First-principles data

When a surface Hf atom (bonded to 6 O, and to C of the adsorbate; 0.9 Å below the adsorbate-free surface's top heavy atom) beside intact adsorbed AlMe2Cl on HfO2(-111) (monoclinic, clean surface) (coverage 0.76 per nm²) is calculated with r²SCAN ΔSCF on r²SCAN+rVV10 geometries (remark: its lab check passed, but had no case like this; its calibration, in a metal, may not carry over; less sure for a transition metal in a compound), the Hf 4f7/2 BE (vs. E_vac of the adsorbate-free surface, one-point calibration to experiment) is 21.76 eV.